First-principles data

compound; symmetry; system; experiment; method; remark; maximum zone-center phonon frequency (no LO-TO splitting) [1/cm]
Ge2HfTaW2; P4mm, no. 99; -; -; HSE06; without LO-TO splitting; 264
BiInTe2; C2/c, no. 15; -; -; MACE-MPA-0 (machine-learned potential); without LO-TO splitting; 137
Fe4MnPd4Pt3; Pmmm, no. 47; -; -; MACE-MPA-0 (machine-learned potential); "not the ground state; without LO-TO splitting"; 230
CsNaO4Zn3; Cm, no. 8; -; -; MACE-MPA-0 (machine-learned potential); without LO-TO splitting; 545
CGeRu2Y; Cmcm, no. 63; -; -; PET-OMat-S (machine-learned potential); without LO-TO splitting; 908
FeMnWZn; F-43m, no. 216; -; -; MACE-MPA-0 (machine-learned potential); without LO-TO splitting; 228
gray arsenic; R-3m, no. 166; -2% [1-100] uniaxial strain; unstrained As (A7, R-3m): highest zone-centre phonon = 257 cm⁻¹ (A1g mode, approximate, Raman spectroscopy); vdW-DF3-opt2; without LO-TO splitting; 245
BaO8P2S; C2/m, no. 12; -; -; MACE-MPA-0 (machine-learned potential); without LO-TO splitting; 1103